Computed values

We ran HSE06 on NaTaF6 (space group P42/mcm) and found that its theoretical band gap is 8.29 eV.
We ran r²SCAN on tetragonal rutile VO2 (+0.75% biaxial strain in the (110) plane) and found that its theoretical band gap is 0.00 eV. In experiments on unstrained VO2 (monoclinic M1, P21/c), the optical gap is 0.6 eV.